DFT results

crystal  system  method  remark  adsorption energy (negative if bound) [eV]
Al(acac)3 adsorbed on α-cristobalite SiO2(101) with 4.9 single silanols per nm²  coverage 0.61 per nm², intact  r2SCAN+rVV10  this method missed its lab check  -1.49